Computed values

r2SCAN meta-GGA gives an O atom (bonded to 1 In and 2 Zn at 1.92 to 2.05 Å) in reduced-density amorphous InGaZnO4 (ρ = 4.75 g cm⁻³) (pristine, quenched model 6) (remark: such values missed their lab check; a learned potential made the glass) a ¹⁷O NMR quadrupolar coupling parameter C_Q of 5.46 MHz and a quadrupolar asymmetry parameter ηQ of 0.49.
DFT-LDA predicts that yttrium-doped wurtzite AlN (16.7% of cation sites) ((0001) film under -2% biaxial strain, one quasirandom Al40Y8N48 supercell, lowest of the unconstrained polarization-reversal paths found, 48 f.u. reversed) (remark: not checked against measurements) has a polarisation switching barrier of 67.5 meV per formula unit.
rev-vdW-DF2//r2SCAN+rVV10 gives the reaction Mo(C6H6)2 → C12H11Mo* + H* (by C-H scission) at a full inhibitor layer of acetylacetone (enol) (bound by Hacac → C5H7O2* + ½ H2; 3.3 per nm²), less one molecule per cell, on bare Mo(110) surface (lateral cell area: 1.54 nm²) (remark: not checked against measurements; a spectator ligand has slipped on or left its metal; a structure isn't fully relaxed; from a constrained structure, not a true saddle) an ETS relative to the separated reactants of 1.81 eV, a surface reaction barrier starting from the adsorbed state of 2.50 eV and a transition-state energy difference between the inhibited and uninhibited surfaces (inhibited − uninhibited, each at its best site) of 4.74 eV.
rev-vdW-DF2//r2SCAN+rVV10 predicts that the removal of one surface atom as SiF4(g) on OH-bearing a-SiO2 + 4.1 HF(ads)/nm² in a rearranged geometry (lateral cell area of 1.45 nm²) (remark: not checked against measurements; a rebuilt layer, which a real surface needn't reach; an upper bound; one patch of a glass that a learned potential made) has an energy required for removal at the least strongly held site found, any ligands being taken from the surface of 4.13 eV.